{"formula": "low-density a-InGaZnO4 model with ρ = 5.24 g·cm⁻³", "case": "O atom (of a hydroxyl; neighbours Zn at 2.03 Å (which has 4 O), Zn at 2.05 Å (4 O), In at 2.15 Å (5 O); H at 0.969 Å; 0.97 Å from the defect) at an O vacancy holding two H (charge +2; as one H on metal and a hydroxyl; the missing O was bonded to 2 Ga and 1 Zn; nearest metals Ga at 1.8 Å, Zn at 2.0 Å, Ga at 2.7 Å, Zn at 3.1 Å and Zn at 3.6 Å)", "xc": "HSE06 on r2SCAN geometries", "remark": "such values missed their lab check; a learned potential made the glass", "C_Q(¹⁷O) [MHz]": -6.19, "electric-field-gradient (EFG) asymmetry η": 0.51}